bare Si(100), with buckled dimers (p(2×2)), surface Si atom (bonded to Si, and to 2 F and N of the adsorbate; 0.1 Å above the adsorbate-free surface's top heavy atom) beside reacted NF3 (split into N (on Si) and 3 × F (on Si)), coverage 0.85 per nm² by r2SCAN ΔSCF on r2SCAN+rVV10 geometries (remark: other products may be lower) => silicon 2p3/2 ionisation energy referred to the adsorbate-free surface's vacuum level after calibration against a single measured line 107.02 eV, Si 2p3/2 relative binding energy (substrate line set to zero) 2.77 eV, initial-state part of BE(Si 2p3/2) − BE(substrate Si 2p3/2) 1.47 eV, final-state (screening) contribution to the Si 2p3/2 binding energy shift from the substrate line 1.30 eV
O adatom on Ru(0001) precovered with 13.8 O atoms per nm², cell cross-section 1.02 nm^2 by RPBE//rev-vdW-DF2 (remark: the same calculation in rev-vdW-DF2 missed its lab check on clean surfaces) => energy of formation from H<sub>2</sub>O(g) and H<sub>2</sub>(g) 1.73 eV, shift in adsorption energy vs. the clean surface (positive if weaker) 1.91 eV
a-InGaZnO<sub>4</sub> at a low density of 5.24 g/cm³, O atom (bonded to 2 In and 2 Ga; 3.15 Å from the defect) at an O vacancy holding two H (charge +2; as one H on metal and a hydroxyl; the missing O was bonded to 2 Ga and 1 Zn; nearest metals Ga at 1.9 Å, Ga at 1.9 Å, Zn at 2.6 Å, In at 3.6 Å and Ga at 3.8 Å) by LAK on r2SCAN geometries (remark: such values missed their lab check; a learned potential made the glass) => ¹⁷O NMR quadrupolar coupling parameter C_Q 3.17 MHz
amorphous Hf<sub>2</sub>Si<sub>2</sub>O<sub>5</sub>N<sub>2</sub> network, reaction Si-N + NH3 → Si-NH2 + H-N of one molecule with one Si-N bond, typical-bond average, N = 3 by r2SCAN+rVV10 (remark: barely checked against measurements; a learned potential made the glass; probably about 0.2 eV too low, to judge by coupled cluster on molecules; the search is unsure in glasses with a metal; at some sites the attacked bond doesn't fully break; at some sites a higher saddle may lie on the way) => energy of the transition state with respect to the separated reactants (free molecule and glass) 2.12 eV
two-atom system of uncharged Ti and Mo in free space, energy: CM frame, scattering: classical, potential: repulsive part, state: lowest found by scalar-relativistic ωB97M-V (remark: not checked against measurements) => cross section for momentum transfer at an energy of 100 eV 3.62 Å², cross section for momentum transfer at an energy of 300 eV 2.36 Å², cross section for momentum transfer at an energy of 1000 eV 1.33 Å², cross section for momentum transfer at an energy of 3000 eV 0.666 Å²
reaction [Al(C<sub>2</sub>O<sub>4</sub>)(H<sub>2</sub>O)<sub>4</sub>]⁺ + C<sub>2</sub>O<sub>4</sub>²⁻ ⇌ [Al(C<sub>2</sub>O<sub>4</sub>)<sub>2</sub>(H<sub>2</sub>O)<sub>2</sub>]⁻ + 2 H<sub>2</sub>O in aqueous solution, ligand, in any protonation state: oxalate by PBE0-D3(BJ)/SMD//B3LYP-D4 with 12 explicit outer waters (remark: the same calculation in ωB97M-V/SMD missed its lab check; the method's mean absolute error on like measurements is 2.2 log units) => log10 of the stability constant at 25 °C 4.6
isolated Cu adatom on one Ru layer pseudomorphic with Ta(110) by transition-state theory on RPBE (remark: not checked against measurements; the clean slab's structure differs between functionals; the added element's arrangement is assumed; the prefactor is assumed, and may be tenfold off) => rate constant k<sub>hop</sub>(25 °C) per path, easiest direction 1700 s⁻¹, rate constant k<sub>hop</sub>(100 °C) per path, easiest direction 180000 s⁻¹, rate constant k<sub>hop</sub>(250 °C) per path, easiest direction 3.9e+07 s⁻¹, rate constant k<sub>hop</sub>(400 °C) per path, easiest direction 8.3e+08 s⁻¹
interstitial carbon in a monoclinic HfO<sub>2</sub>(001) stack between Ti<sub>3</sub>AlC(001) electrodes, defect density = 7.5×10¹³ cm⁻², located in the electrode's outer plane at interface 1 by r2SCAN (remark: one site in one model) => shortest bond length of the C atom, to Al 2.04 Å, Bader effective charge of the C atom (negative = electrons gained) -2.57 e
In-Ga-Zn oxide (amorphous, 1:3:2 metal atomic ratio), Ga atom (bonded to 5 O; to 6 O without the defect; 2.77 Å from the defect) at an O vacancy holding two H (charge +2; as one H on metal and a hydroxyl; the missing O was bonded to 1 In, 1 Ga and 2 Zn; nearest metals Ga at 1.7 Å, Zn at 2.1 Å, Zn at 2.3 Å, In at 2.8 Å and Ga at 3.5 Å) by r2SCAN (remark: not checked against measurements; a learned potential made the glass; without the cell's charged background, about 0.2 eV higher per unit of positive charge; with the core hole its sign may differ) => initial-state Ga 1s core-level shift (CLS) from the mean Ga binding energy in the defect-free film 0.32 eV, Ga 1s binding energy shift in the initial-state approximation, relative to the same atom without the defect 0.28 eV
interstitially incorporated Al in amorphous Si<sub>4</sub>O<sub>5</sub>N<sub>2</sub>, charge state q = +2, electron chemical potential at midgap, average over the cells' most stable sites by r2SCAN (remark: not checked against measurements; a learned potential made the glass; charge or spin leaves the guest in some cells) => heat of solution relative to bulk Al 2.23 eV, insertion energy relative to an isolated Al atom -1.36 eV
pristine Si<sub>0.5</sub>Ge<sub>0.5</sub>(100) in the p(2×2) asymmetric-dimer configuration, one impact of a neutral 25 eV Ar atom, incident along the normal, aimed at a point 0.1 Å from the highest Si atom, on a line that passes 0.10 Å from Si 0.9 Å below the top and 1.97 Å from Ge 3.1 Å below the top, slab at 0 K, depths below the host's highest atom, negative above it by r2SCAN molecular dynamics (remark: one trajectory, not a mean) => potential energy change at 1.2 fs -0.02 eV, potential energy change at 7.1 fs 0.08 eV, potential energy change at 13 fs 0.63 eV, potential energy change at 19.1 fs 2.78 eV, potential energy change at 26 fs 11.91 eV, potential energy change at 27.5 fs 12.47 eV
α-cristobalite SiO<sub>2</sub>(101) slab with single (Q3) silanols at a coverage of 4.9 nm⁻², O atom (in C6H19GaHfN3O2; bonded to H and Ga; accepting an H bond from O) of the adsorbed product of the step Ga-O-H* + Hf(NMe2)4 → Ga-O-Hf(NMe2)3* + HNMe2 (earlier: GaMe3 binds at O-H and loses Me as CH4, then H2O replaces the grafted group's Me with OH, releasing CH4 (twice)), adsorbate coverage of 0.61 per nm² by r2SCAN+rVV10 (remark: the product may have lower forms) => bond distance R(O–H) 0.96 Å, bond distance R(O–Ga) 1.80 Å, r(H···A) as hydrogen-bond acceptor from O–H 1.67 Å, height above the topmost non-hydrogen atom of the adsorbate-free surface 1.2 Å